Computed values

A (112̄2)-oriented surface of AgPr₅Sn₃ (P6₃/mcm, No. 193) was studied in r2SCAN+rVV10, where its work function equals 3.38 eV.

Within DFT (r2SCAN), a (010)-oriented surface of Al₃La₅Ni₂ (Cmcm, No. 63) (NM calculation) is found to have a work function of 2.58 eV.

A (101̄0)-oriented surface of BiInO₂ (P6₃/mmc, No. 194) was studied in r2SCAN+rVV10, where its work function equals 3.86 eV.

Within DFT (r2SCAN), a (101̄1)-oriented surface of In₃Tm₅ (P6₃/mcm, No. 193) is found to have a work function of 3.38 eV.

Within DFT (r2SCAN), a (010)-oriented surface of C₂ReY₂ (Pnma, No. 62) is found to have a work function of 3.51 eV.

A (001)-oriented surface of Co₄Fe₅Ge (C2/m, No. 12) was studied in DFT (r2SCAN), where its work function equals 4.60 eV.

A (110)-oriented surface of N₂Zr₅ (C2/c, No. 15) was studied in DFT-PBEsol, where its work function equals 3.50 eV.

Within DFT (r2SCAN), the (110) surface of HfVSi (P4/nmm) is found to have a work function of 3.97 eV.

Within DFT (r2SCAN), the (111) surface of HfMoN2 (Pnma) is found to have a work function of 3.67 eV.

A (301)-oriented surface of Pt₅Rh₄ (I4/mmm, No. 139) was studied in DFT (r2SCAN), where its work function equals 5.45 eV.

Within DFT-PBEsol, a (110)-oriented surface of gamma-N₃Nb₄ (I4/mmm, No. 139) is found to have a work function of 3.38 eV.

A (100)-oriented surface of OsTe₃V (P2₁/m, No. 11) was studied in r2SCAN+rVV10, where its work function equals 4.37 eV.

A (210)-oriented surface of Al₂CMo₃ (P4₁32, No. 213) was studied in r2SCAN+rVV10, where its work function equals 4.41 eV.

Within DFT (r2SCAN), a (114)-oriented surface of Au₄Ca₃Ga₄ (Immm, No. 71) is found to have a work function of 3.63 eV.

A (011)-oriented surface of orthorhombic PdSi was studied in DFT (r2SCAN), where its work function equals 4.80 eV.

Within DFT (r2SCAN), a (011̄8)-oriented surface of Hf₂N₂Zr (R3̄m, No. 166) is found to have a work function of 2.76 eV.

Within r2SCAN+rVV10, a (101̄2)-oriented surface of In₃Sb₃Tb₁₀ (P6̄2m, No. 189) is found to have a work function of 3.61 eV.

A (011)-oriented surface of CsTl₄Zn (Immm, No. 71) was studied in RPBE, where its work function equals 2.92 eV.

Within DFT (r2SCAN), a (100)-oriented surface of Al₃Co₄Ta (I4/mmm, No. 139) is found to have a work function of 4.69 eV.

Within DFT (r2SCAN), the (103) surface of Ac2BiO2 (I4/mmm) is found to have a work function of 2.63 eV.

Within DFT (r2SCAN), the (201) surface of TaPt3 (P21/m) is found to have a work function of 5.08 eV.

The (211) surface of Mo6GaGe (Pm-3) was studied in DFT (r2SCAN), where its work function equals 4.23 eV.

Within r2SCAN+rVV10, a (110)-oriented surface of Al₇La₂Mg (P4̄m2, No. 115) is found to have a work function of 3.91 eV.

Within DFT (r2SCAN), a (111)-oriented surface of HoRuSi₂ (P2₁/m, No. 11) is found to have a work function of 4.29 eV.

A (532)-oriented surface of Al₁₂Si (Im3̄, No. 204) was studied in DFT (r2SCAN), where its work function equals 4.20 eV.

The (110) surface of Hf2TcRu (Fm-3m) was studied in DFT (r2SCAN), where its work function equals 4.36 eV.

The (0001) surface of Ta2Te3 (P63/mmc) was studied in r2SCAN+rVV10, where its work function equals 4.37 eV.

A (011̄2)-oriented surface of CY₃ (P3̄m1, No. 164) was studied in r2SCAN+D4, where its work function equals 2.98 eV.

Within DFT (r2SCAN), a (111̄)-oriented surface of NiPdSi₂ (P2₁/m, No. 11) (NM calculation) is found to have a work function of 4.82 eV.

Within DFT (r2SCAN), a (132)-oriented surface of CaPd₆Sc₅ (Cmmm, No. 65) is found to have a work function of 3.44 eV.

A (101̄2)-oriented surface of NiAs-type SbTi was studied in DFT-PBEsol, where its work function equals 4.16 eV.

A (110)-oriented surface of As₂BaCu (Cmcm, No. 63) was studied in r2SCAN+rVV10, where its work function equals 2.63 eV.